PET-OMAD-S (machine-learned potential) gives Pb3Si6C (Imm2) a formation energy of 0.56 eV/atom.
DFT (r2SCAN) gives cubic IrSn₂ (Fm3̄m) ((001) biaxial strain, ε = +1.6%) a density of 10.87 g/cm³, a mean distance to the nearest neighbour of 2.774 Å, a shortest distance from Ir to its first shell of neighbours of 2.774 Å, a longest distance from Ir to its first shell of neighbours of 2.774 Å and a strain normal to the (001) plane of -1.750 %.
LAK predicts that PtPd3Ga4 (R3) has a density of states within about 0.2 eV of the Fermi level of 0.230 states/eV per atom.
DFT (r2SCAN) predicts that rhombohedral ordered Na₀.₈Cs₀.₂H (R3̄m) has a hole mass (harmonic mean over directions) of 1.491 m_e.
DFT-PBEsol predicts that V8Ta (I4/mmm) (-0.75% biaxial strain in the (001) plane) has a volume of 13.5 Å³/atom.
DFT-PBEsol gives tetragonal AgScF₄ (P4/mmm) (remark: doubtful) a hole mass (harmonic mean over directions) of 4.157 m_e.
rev-vdW-DF2 gives trigonal TiZr₃S₄Se₄ (P3m1) (uniaxial strain ∥ [11̄00]: +1%) a volume of 23.0 Å³/atom.
SevenNet-0 (machine-learned potential) gives rhombohedral Pt₅Pd₃ (R3̄m) a bulk modulus of 209 GPa.
DFT (r2SCAN) gives trigonal InGaAlN₃ (P3m1) (remark: doubtful) a hole mass (harmonic mean over directions) of 0.462 m_e.
PET-MAD-S 1.6+D3(BJ) (machine-learned potential) gives IrSF (P3m1) a lowest optical phonon at the zone centre (negative if imaginary) of 231.2 cm⁻¹.
hybrid DFT (HSE06) predicts that Ta7TiAu4 (I4mm) has a density of states within about 0.4 eV of the Fermi level of 0.642 states/eV per atom.
DFT-PBEsol gives calcite-type ferric borate (uniaxial strain ∥ [0001]: +2%) a theoretical smallest direct gap of 0.613 eV.
hybrid DFT (HSE06) gives tetragonal TiMo₄Ge₃ (I4/mmm) (lattice fixed to that of TiRu₄Ge₃) an elastic constant C33 of 377.0 GPa, an elastic constant C44 of 165.0 GPa, a Poisson's ratio (Hill average) of 0.375, a longitudinal speed of sound in a polycrystal of 6.589 km/s, a transverse speed of sound in a polycrystal of 2.948 km/s and an elastic Debye temperature of 415.9 K.
SG4 gives tetragonal Hf₂Co (I4/mcm) a density of states within about 0.2 eV of the Fermi level of 1.051 states/eV per atom.
SevenNet-0 (machine-learned potential) gives RbSeO2F (P21/m) a shear modulus (Hill average) of 6.54 GPa, a Young's modulus (Hill average) of 16.24 GPa, a Poisson's ratio (Hill average) of 0.243, a longitudinal speed of sound in a polycrystal of 2.456 km/s, a transverse speed of sound in a polycrystal of 1.432 km/s and an elastic Debye temperature of 167.6 K.
DFT (r2SCAN) predicts that trigonal Pt₂Al₃ (P3̄m1) (+2.4% [0001] uniaxial strain, lateral dimensions fixed) has a lowest optical phonon at the zone centre (negative if imaginary) of 106.3 cm⁻¹.